DFT results

With HSE, we obtain for a freestanding sheet of molybdenum(IV) sulfide (-1.5% uniaxial strain along a shortest lattice vector) a theoretical energy gap of 2.24 eV.

Calculations on AlGaAs₂ in P4̄m2 with r²SCAN yield a theoretical energy gap of 1.61 eV.

Calculations on rutile stannic oxide with GW (G₀W₀@PBE) yield a theoretical energy gap of 1.85 eV. Experimentally, it has a band gap of 3.6 eV (n-type).

Calculations on half-Heusler LuNiBi in F-43m (-0.5% biaxial strain in the (001) plane) with HSE yield a theoretical energy gap of 0.21 eV.

With GGA-PBEsol, we obtain for GeSi₂O₆ in C222 (at 2 GPa) a theoretical energy gap of 4.69 eV.

With GGA-PBEsol, we obtain for chromium diantimonide in Pnn2 a theoretical energy gap of 0.00 eV. When CrSb2 (marcasite/loellingite type, Pnnm) is measured, the band gap is 0.14 eV (200 to 260 K, thermal gap, from slope Eg/2kT, resistivity vs temperature).

With GW (G₀W₀@PBE), we obtain for ZrHf₂GeO₈ in Pmm2 a theoretical energy gap of 2.08 eV.

Calculations on InScSi₂O₇ in C2 (-1% biaxial strain in the (010) plane) with r²SCAN+rVV10 yield a theoretical energy gap of 4.25 eV.

Calculations on Sn₃CuZr₅ in P6₃/mcm (-2% uniaxial strain along [11-20]) with GGA-PBEsol yield a theoretical energy gap of 0.00 eV.

With GGA-PBE, we obtain for NiMnP in P6̄2m (-3.6% biaxial strain in the (0001) plane) a theoretical energy gap of 0.00 eV.

With GFN1-xTB (tight binding), we obtain for InB₃P₄ in P4̄3m a theoretical energy gap of 0.00 eV.

Calculations on BaH2 in P-62m with DFT-LDA yield a theoretical energy gap of 2.83 eV.

With GGA-PBEsol, we obtain for Be3CdO4 in Pm (on the lattice of Be3ZnO4) a theoretical energy gap of 2.48 eV.

With HSE, we obtain for SnSi2 in P3m1 a theoretical energy gap of 0.70 eV.

With r²SCAN, we obtain for NbTaAg₂O₆ in R3 (+2% biaxial strain in the (11-20) plane) a theoretical energy gap of 2.22 eV.

Calculations on hcp iron (+1.5% uniaxial strain along [11-20]) with rSCAN (remark: doubtful) yield a theoretical energy gap of 0.00 eV. Measurements on unstrained Fe (Im-3m) find a band gap of 0 eV (a metal, no gap).